At the DFT (r2SCAN) level, O-substituted zinc blende Ga0.75Sc0.25N, 6.25% on anion sites, with 2.08% of cation sites vacant to compensate (no applied stress, one SQS realization with cell contents Ga35Sc12N45O3) (remark: not checked against measurements) shows an energy relative to the wurtzite-type (B4) structure of 50.0 meV per formula unit. At the DFT (r2SCAN) level, wurtzite GaN with Ca on 25% of the cation sites and Si on 25% of the cation sites (stress-free, one quasi-random Ga24Ca12Si12N48 cell, single domain) (remark: the same calculation in r2SCAN+rVV10 missed its lab check) shows a d33 of 7.0 pm/V, a d31 of -2.9 pm/V, a d15 of -2.6 pm/V and a substrate-clamped piezoelectric response d33,f along c of 4.70 pm/V.